First-principles data

Bi substituting for Cu in amorphous Cu₅₀Ta₅₀, site average by PBEsol on r2SCAN geometries (remark: not checked against measurements; a learned potential made the glass; only 1 site gave a value; sites were chosen for an easy hop of the host's atom) => binding energy to a neighboring Cu vacancy (positive = attractive) 0.13 eV, migration barrier into a neighboring Cu vacancy 0.86 eV